Formula & Space group & Case & Functional & Result \\
\hline
Zn2SSe & P-4m2 & +0.8% biaxial strain in the (001) plane & LAK & volume 22.1 Å³/atom \\
Ga$_2$GeSe & I$\bar{4}$2d & - & HSEsol+SOC & calculated band gap 1.13 eV \\
Cu$_2$ZnSnS$_2$Te$_2$ & Fmm2 & - & MACE-MPA-0 (machine-learned potential) & shear modulus (Hill average) 17.93 GPa; Young's modulus (Hill average) 48.02 GPa; highest zone-centre vibration of the computed cell 271.2 cm⁻¹; Poisson's ratio (Hill average) 0.339; longitudinal speed of sound in a polycrystal 3.734 km/s; transverse speed of sound in a polycrystal 1.844 km/s \\
NaBZrO$_4$ & I$\bar{4}$ & - & MACE-MPA-0 (machine-learned potential) & volume 14.3 Å³/atom \\